Mg2Zn5Te7 in Imm2, neutral Mg-on-Te antisite (site 4 of 4), 28-atom cell, from the pure elements; r²SCAN+rVV10 (remark: doubtful: it includes the strain energy of another functional's geometry); defect formation enthalpy ΔHf: 3.60 eV